First-principles data

| crystal | space group | method | remark | formation energy from the elements [eV/atom] |
|---|---|---|---|---|
| Al2OY6 | Fm-3m, no. 225 | TM | doubtful: it includes the strain energy of another functional's geometry | -0.8 |
| SbFeO3 | R3c | HSE06 hybrid DFT | not the ground state; doubtful: it includes the strain energy of another functional's geometry | -1.4 |
| Cd5HgSSe5 | R3, no. 146 | r2SCAN meta-GGA | - | -0.7 |
| ZnHg4STe4 | Imm2 | PET-OMAD-S (machine-learned potential) | - | -0.2 |